Within r2SCAN+rVV10, AgBa2O (P21/c, monoclinic) is found to have a mean net atomic charge of Ba from Bader analysis of 1.29 e, a mean net atomic charge of Ag from Bader analysis of -1.10 e and a mean net atomic charge of O from Bader analysis of -1.47 e.

Within DFT-r2SCAN, TaTi2Mg (P4/mmm, tetragonal) is found to have a mean net atomic charge of Ti from Bader analysis of 0.42 e and a mean net atomic charge of Ta from Bader analysis of -1.68 e.

marcasite-type OsP2 (Pnnm, orthorhombic) was studied in DFT-r2SCAN, where its mean net atomic charge of Os from Bader analysis equals 0.15 e and its mean net atomic charge of P from Bader analysis equals -0.08 e.

Pd6MnV2 (C2/m, monoclinic) was studied in DFT-r2SCAN, where its mean net atomic charge of V from Bader analysis equals 1.17 e, its mean net atomic charge of Mn from Bader analysis equals 0.69 e and its mean net atomic charge of Pd from Bader analysis equals -0.51 e.

AuNiLa2 (Pmc21, orthorhombic) was studied in DFT-r2SCAN, where its mean net atomic charge of La from Bader analysis equals 1.30 e, its mean net atomic charge of Ni from Bader analysis equals -1.09 e and its mean net atomic charge of Au from Bader analysis equals -1.50 e.

PdY2Si (Amm2, orthorhombic) was studied in DFT-r2SCAN, where its mean net atomic charge of Y from Bader analysis equals 1.65 e, its mean net atomic charge of Pd from Bader analysis equals -1.70 e and its mean net atomic charge of Si from Bader analysis equals -1.60 e.

Sn2AuSe4 (Cc, monoclinic) was studied in r2SCAN+rVV10, where its mean net atomic charge of Au from Bader analysis equals 0.07 e, its mean net atomic charge of Sn from Bader analysis equals 1.18 e and its mean net atomic charge of Se from Bader analysis equals -0.61 e.

Within DFT-r2SCAN, Co12Dy2P7 (P-6, hexagonal) is found to have a mean net atomic charge of Dy from Bader analysis of 1.61 e, a mean net atomic charge of Co from Bader analysis of 0.14 e and a mean net atomic charge of P from Bader analysis of -0.69 e.

Within r2SCAN+rVV10, KGaZrCl6 (P42nm) is found to have a mean net atomic charge of K from Bader analysis of 0.87 e, a mean net atomic charge of Ga from Bader analysis of 0.80 e, a mean net atomic charge of Zr from Bader analysis of 2.46 e and a mean net atomic charge of Cl from Bader analysis of -0.69 e.

ZnPt2NiSc2 (Ibam, orthorhombic) was studied in DFT-r2SCAN, where its mean net atomic charge of Sc from Bader analysis equals 1.67 e, its mean net atomic charge of Ni from Bader analysis equals -0.08 e, its mean net atomic charge of Pt from Bader analysis equals -1.76 e and its mean net atomic charge of Zn from Bader analysis equals 0.26 e.

ordered Hf0.5Ti1.5As (I4mm, tetragonal) was studied in DFT-r2SCAN, where its mean net atomic charge of Hf from Bader analysis equals 1.28 e, its mean net atomic charge of Ti from Bader analysis equals 0.87 e and its mean net atomic charge of As from Bader analysis equals -1.95 e.

Sn3In12Mg (P4/mmm, tetragonal) was studied in DFT-r2SCAN, where its mean net atomic charge of Mg from Bader analysis equals 1.39 e, its mean net atomic charge of In from Bader analysis equals -0.08 e and its mean net atomic charge of Sn from Bader analysis equals -0.14 e.